DFT results

| formula | system | functional | remark | result |
|---|---|---|---|---|
| Al-substituting Cl at the [001] symmetric tilt Σ5 (310) grain boundary in CsCl-type RhAl | A = 0.84 nm² per solute | GGA-PBEsol | not checked against measurements | Rice-Wang change in work of separation per solute atom, solute at its most stable site on either fracture surface (negative if embrittling) -3.20 eV |
| Zr substituting for Al at the Σ3 (111)[11̄0] symmetric tilt grain boundary in NiAl with the CsCl structure | A = 0.57 nm² per solute | r²SCAN | not checked against measurements | Rice-Wang change in work of separation per solute atom, solute at its most stable site on either fracture surface (negative if embrittling) -0.19 eV; solute-induced change in work of separation, with the solute at its most stable site on either fracture surface -0.05 J/m2; surface binding energy of the solute with respect to a substitutional site in bulk NiAl, most stable site on either fracture surface, negative for binding -1.24 eV |